DFT results

r2SCAN+rVV10 gives a surface Rh atom (bonded to 9 Rh, and to 2 C of the adsorbate; 0.2 Å above the adsorbate-free surface's top heavy atom; one of 2 alike) beside intact adsorbed MgCp2 on bare Rh(111) (coverage 1.01 per nm²) (remark: partly dissociated, with a bond stretched by over 18%; at best metastable, as a reacted form is lower) a shortest bond length Rh-Rh of 2.65 Å, a longest bond length Rh-Rh of 2.78 Å, a shortest bond length Rh-C (to the adsorbate) of 2.24 Å and a longest bond length Rh-C (to the adsorbate) of 2.51 Å.